DFT results

α-cristobalite SiO2(101) with a single-silanol density of 4.9 nm⁻², band of the rock of CH3 bonded to Si (mixed with the antisymmetric Si-C stretch of CH3 bonded to Si; the 2nd highest in wavenumber of 3 such; 2 modes per cell) at the reacting site before the step O-SiMe3* + MoO2Cl2 → O-MoO2Cl* + SiMe3Cl (earlier: SiMe3(NMe2) binds at O-H and loses NMe2 as HNMe2), 1.6 nm² surface cell by GGA-PBEsol (remark: such values missed their lab check in r2SCAN+rVV10) => intensity-weighted mean harmonic frequency 740 1/cm